DFT results

formula, symmetry, system, method, result
NaAgS, "F-43m, No. 216", -, DFT-PBEsol, lowest optical phonon frequency at Γ (imaginary shown as negative) 103.3 1/cm
Mg3PtAu2, "P4/mmm, No. 123", -, HISS, calculated band gap 0.00 eV
chromium mononitride (CrN), "P-6m2, No. 187", keeping the MoN lattice, WC, net spin moment 0.35 Bohr magnetons per atom
La2RhAu, "R3m, No. 160", -, DFT (r2SCAN), ρ_calc 8.600 g cm⁻³; ⟨dNN⟩ 2.962 Å; cell parameter a 4.187 Å; lattice parameter c 22.04 Å; mean Rh-site bond distance (CN = 6) 2.895 Å